First-principles data

Compound; Symmetry; System; Method; Remark; Energy of formation [eV/atom]
Ge3Pb6C; R3m; -; DFT (PBEsol); -; 0.62
LiTiRhPb; F-43m; -; hybrid DFT (HSE06); -; -0.57
rhombohedral B13C2; -; -; LAK; -; -0.11
K3Ag3As2; R-3m; -; PET-OMat-S (machine-learned potential); -; -0.36
Ga5NPAs3; Cm; -; DFT (PBEsol); -; -0.27
Cd6Ag2Ga; P-3m1; -; DFT (r2SCAN); -; 0.06
Sb10Te3; R-3m; -; rev-vdW-DF2; -; -0.05
MgCdHgS3; C2221; -; PBEsol+D3(BJ); -; -0.85
SnAt2; R-3m; -; r2SCAN+rVV10; -; -0.63
Mg2Sc2Pt3; R-3m; -; hybrid DFT (HSE06); doubtful: it includes the strain energy of another functional's geometry; -1.13
NbNi4; R-3m; -; r2SCAN+rVV10; -; 0.17
CoAg2Sn4; C2/m; -; DFT (r2SCAN); -; 0.07
MgAs4O8; P-1; -; r2SCAN+D3(BJ); doubtful: it relaxed to a cell whose proportions differ from the given one's by over 8%; -1.41
GeC2N4; Pn-3m; -; WC; -; 0.33
BeCd3TeSe3; R3m; -; DFT (PBEsol); -; -0.51
TiGe3; Cmcm; -; GAM; -; -0.16
Zr5In2N3; R-3m; -; PET-OMat-S (machine-learned potential); -; -1.25
Mg3PbH2; Cmcm; -; DFT (r2SCAN); -; -0.16
Pb4Zn2Se5Te; P-3m1; -; PET-OMat-S (machine-learned potential); -; -0.45
HfTaS2Se2; C2/m; -; HSE06+D3(BJ); doubtful: it includes the strain energy of another functional's geometry; -1.32
Ba4In; I4/m; -; r2SCAN+SOC; -; -0.26
VAu; P21/m; -; DFT (PBEsol); -; -0.02
ordered Mg2PdGa0.5Al0.5; P-6m2; -; r2SCAN+rVV10; doubtful: it includes the strain energy of another functional's geometry; -0.50
La2NiPtO6; P21/c; spins ferromagnetic; BEEF-vdW; doubtful: it includes the strain energy of another functional's geometry; -2.14
Cs4Au2PBi; Amm2; -; WC; doubtful: it includes the strain energy of another functional's geometry; -0.44
rubidium hexafluoroiridate(V); R-3m; -; DFT (r2SCAN); -; -2.11
ordered Ti0.5Zr0.5N; P-6m2; -; DFT (r2SCAN); -; -1.80
Sc2Ti2MoAl3; I-4m2; -; r2SCAN+rVV10; doubtful: it includes the strain energy of another functional's geometry; -0.37
Zr3TiSb2As2; P-3m1; P3m1 order with 5% unlike pairs; DFT (PBEsol); doubtful: a label or description may not fit the structure that was computed; -0.98
Ba2Zn7Tl; P-4m2; -; DFT (PBEsol); -; -0.17
ordered Cd0.25Hg0.75S0.25Te0.75; Amm2; -; SCAN; -; -0.21
Sr2BiSbO2S3; P-1; ordered, space group P-1, 60% unlike pairs; DFT (r2SCAN); -; -1.73